{"compound": "intermetallic Ca7LaPt2(110) surface", "space_group": "C2/m", "method": "r2SCAN", "surface formation energy [J/m2]": 0.45}
{"compound": "Ge5S18(100) surface", "space_group": "P2", "method": "r2SCAN+rVV10", "surface formation energy [J/m2]": 0.39}
{"compound": "intermetallic PaNi3(0001) surface", "space_group": "P63/mmc", "system": "no spin", "method": "r2SCAN", "surface formation energy [J/m2]": 1.47}
{"compound": "copper aluminum sulfide CuAl2S4", "space_group": "Fd-3m", "system": "(110) face", "method": "r2SCAN", "surface formation energy [J/m2]": 0.53}
{"compound": "Ca3Mg6SnGeSi3(10-12) surface", "space_group": "P63", "method": "r2SCAN", "surface formation energy [J/m2]": 0.94}
{"compound": "Ti2Ru4BeSi", "space_group": "I41/amd", "system": "(114) surface", "method": "r2SCAN", "surface formation energy [J/m2]": 2.62}
{"compound": "CdGa2SnP4", "space_group": "I-4", "system": "(102) surface", "method": "r2SCAN+rVV10", "surface formation energy [J/m2]": 0.92}
{"compound": "yttrium bismuth telluride YBiTe3", "space_group": "Fddd", "system": "(010) face", "method": "r2SCAN", "surface formation energy [J/m2]": 0.27}
{"compound": "CaTi(BO3)2(10-14) surface", "space_group": "R-3", "method": "r2SCAN", "surface formation energy [J/m2]": 0.81}
{"compound": "intermetallic Cs7Ag4(0001) surface", "space_group": "P3", "method": "r2SCAN", "surface formation energy [J/m2]": 0.07}
{"compound": "Si2O3(CN2)", "space_group": "R32", "system": "(11-20) face", "method": "r2SCAN+rVV10", "remark": "may be polar", "surface formation energy [J/m2]": 1.17}
{"compound": "K4Sr3Bi(CO3)4SeF3(010) surface", "space_group": "Pmm2", "method": "r2SCAN+rVV10", "surface formation energy [J/m2]": 0.15}